First-principles data

## RuCuAl2 (space group P4/mmm), (110) surface plane, thickness t = 4.3 Å
LDA results
workfunction: 4.97 eV

## TaNbN (space group P31m), neutral Ta vacancy, 27-atom cell
TPSS results
electronic DOS in a window of about ±0.4 eV centered on the Fermi energy: 0.386 states/eV per atom

## CoNiGe2 (space group Pmn21), (010) surface plane, thickness t = 21.3 Å
r²SCAN results
surface energy σ: 2.39 J m⁻²

## Bh-ordered CoPt, (11-20) surface plane, thickness t = 8.0 Å
GGA-PBE results
net magnetic moment μ: 1.17 μ_B/atom